1. Al3N2As (Cmc21), +1.5% biaxial strain in the (001) plane: HSE06 average electron effective mass 0.33 m_e
2. BeHgSnSe4 (I-4): HSE06 average electron effective mass 0.15 m_e